Simulation summary

[r2SCAN-L] BBa₂Ge₂Ir₂ (C2/m, No. 12): electronic DOS in a window of about ±0.4 eV centered on the Fermi energy = 0.372 states/eV per atom
[DFT (PBEsol)] C₂Ge₂Si₃Sn (Fmm2, No. 42), Siᵢ⁰ defect, calculated in a cell of 32 atoms: electronic DOS in a window of about ±0.4 eV centered on the Fermi energy = 0.214 states/eV per atom
[rev-vdW-DF2] tantalum diselenide (Cmcm, No. 63): electronic DOS in a window of about ±0.4 eV centered on the Fermi energy = 0.665 states/eV per atom
[r2SCAN+SOC] Al₂NpPd₅ (I4/mmm, No. 139) (remark: not the ground state): electronic DOS in a window of about ±0.4 eV centered on the Fermi energy = 0.435 states/eV per atom, maximum local spin moment = 3.404 μB, largest single-atom μ_orb (magnitude) = 1.998 μB
[DFT (PBEsol)] GaHf₄InN₂ (P-6m2, No. 187), B_N defect, 1/8 substitution: electronic DOS in a window of about ±0.4 eV centered on the Fermi energy = 0.326 states/eV per atom
[rev-vdW-DF2] Nb₆SSe₃ (Amm2, No. 38): electronic DOS in a window of about ±0.4 eV centered on the Fermi energy = 0.541 states/eV per atom, ΔE_mix vs. I4/mmm Nb₃Se₂ and I4/mmm Nb₃S₂ = 2.848 meV/atom
[MS-PBEl] Cr2Pd9Sb (P4/mmm), neutral Sb-on-Pd antisite (site 1 of 4), 24-atom cell: electronic DOS in a window of about ±0.4 eV centered on the Fermi energy = 0.901 states/eV per atom, spin polarization near the Fermi level = 37.23 %, maximum local spin moment = 3.340 μB
[BEEF-vdW] Al₃Cu₇Pd₂ (Imm2, No. 44): electronic DOS in a window of about ±0.4 eV centered on the Fermi energy = 0.320 states/eV per atom
[DFT (PBEsol)] B₂CRh₂Y (Fmmm, No. 69): electronic DOS in a window of about ±0.4 eV centered on the Fermi energy = 0.364 states/eV per atom
[r2SCAN+D3(BJ)-ATM] Sc3RuGa3Ge2 (P31m), neutral Sc interstitial, 54-atom cell: electronic DOS in a window of about ±0.4 eV centered on the Fermi energy = 0.325 states/eV per atom
[SOGGA] BaCoGa6 (P4/mmm), Zn substituting for Ga (next to 5 Ga), 4.17% Zn: electronic DOS in a window of about ±0.4 eV centered on the Fermi energy = 0.536 states/eV per atom
[DFT-LDA] InIr₂O₆ (P-31m, No. 162), Nᵢ⁰ defect, calculated in a cell of 27 atoms: electronic DOS in a window of about ±0.4 eV centered on the Fermi energy = 0.586 states/eV per atom, spin polarization near the Fermi level = -3.17 %, net spin magnetization integrated over the cell = 1.173 μB, maximum local spin moment = 0.251 μB
[DFT (PBEsol)] rock-salt YTe (Fm-3m): electronic DOS in a window of about ±0.4 eV centered on the Fermi energy = 0.536 states/eV per atom
[rMS-RPBEl] MnRuNiAl (F-43m), Fe substituting for Ru, 1 in 8: electronic DOS in a window of about ±0.4 eV centered on the Fermi energy = 0.584 states/eV per atom, spin polarization near the Fermi level = 80.44 %, net spin magnetization integrated over the cell = 32.1 μB, maximum local spin moment = 3.274 μB
[HSE06 hybrid DFT] CGe₈Sn (Cm, No. 8), V_Ge⁰ defect (site 5 of 8), calculated in a cell of 30 atoms (remark: doubtful: the cells may differ in a second way, such as a distortion that only some of them made, so their differences needn't come from the stated change): electronic DOS in a window of about ±0.4 eV centered on the Fermi energy = 0.177 states/eV per atom
[DFT (PBEsol)] BrMo₃S₃ (R-3, No. 148), V_Mo⁰ defect, calculated in a cell of 28 atoms: electronic DOS in a window of about ±0.4 eV centered on the Fermi energy = 0.451 states/eV per atom
[r2SCAN meta-GGA] MnV₁₅ (Cmmm, No. 65), Ta_V defect (site 1 of 7), 1/30 substitution: electronic DOS in a window of about ±0.4 eV centered on the Fermi energy = 1.412 states/eV per atom
[DFT (PBEsol)] Fe₅Sn (P-3m1, No. 164): electronic DOS in a window of about ±0.4 eV centered on the Fermi energy = 0.790 states/eV per atom, spin polarization near the Fermi level = -20.51 %, maximum local spin moment = 2.473 μB
[HSE06 hybrid DFT] As₃Bi₂Ni₄PSb₂ (P1, No. 1): electronic DOS in a window of about ±0.4 eV centered on the Fermi energy = 0.264 states/eV per atom
[HSE06 hybrid DFT] AuSrZn₃ (I4mm, No. 107), V_Au⁰ defect, calculated in a cell of 25 atoms: electronic DOS in a window of about ±0.4 eV centered on the Fermi energy = 0.427 states/eV per atom
[WC] AuPd₂Zn₆ (P-62m, No. 189): electronic DOS in a window of about ±0.4 eV centered on the Fermi energy = 0.317 states/eV per atom
[N12] Hf₅In₃ (Cmmm, No. 65), V_In⁰ defect (next to 10 Hf and 2 In), calculated in a cell of 32 atoms: electronic DOS in a window of about ±0.4 eV centered on the Fermi energy = 0.892 states/eV per atom
[DFT (PBEsol)] AuAg5Zn6 (P-1) (remark: doubtful: the k-mesh, or the interpolation on it, may be too coarse): electronic DOS in a window of about ±0.4 eV centered on the Fermi energy = 0.236 states/eV per atom
[vdW-DF2] AuCuIn4 (P4/mmm), neutral Cu vacancy, 24-atom cell: electronic DOS in a window of about ±0.4 eV centered on the Fermi energy = 0.369 states/eV per atom
[r2SCAN meta-GGA] Sb₃Y₅ (P6₃/mcm, No. 193), V_Sb⁰ defect, calculated in a cell of 32 atoms: electronic DOS in a window of about ±0.4 eV centered on the Fermi energy = 0.813 states/eV per atom
[HSE06+D3(BJ)] Bi2Te3-type diindium tritelluride, Sb_Te defect (6-fold site), 1/21 substitution: electronic DOS in a window of about ±0.4 eV centered on the Fermi energy = 0.231 states/eV per atom
[r2SCAN meta-GGA] As₂CuPtSr (P4/nmm, No. 129), Cuᵢ⁰ defect, calculated in a cell of 30 atoms: electronic DOS in a window of about ±0.4 eV centered on the Fermi energy = 0.250 states/eV per atom
[HSE06 hybrid DFT] Sc2SnN (P63/mmc), neutral N interstitial, 32-atom cell: electronic DOS in a window of about ±0.4 eV centered on the Fermi energy = 0.276 states/eV per atom
[DFT (PBEsol)] AgLa₂Si₂ (P4/mbm, No. 127): electronic DOS in a window of about ±0.4 eV centered on the Fermi energy = 0.624 states/eV per atom
[r2SCAN+D3(BJ)] Ge₄Ir₃Pt (Pm, No. 6): electronic DOS in a window of about ±0.4 eV centered on the Fermi energy = 0.349 states/eV per atom
[HSE06 hybrid DFT] SrY3In4 (P4/mmm): electronic DOS in a window of about ±0.4 eV centered on the Fermi energy = 0.467 states/eV per atom
[HSE06 hybrid DFT] Al₂SnZr₅ (Fmmm, No. 69), Hf_Zr defect (14-fold site), 1/20 substitution: electronic DOS in a window of about ±0.4 eV centered on the Fermi energy = 0.848 states/eV per atom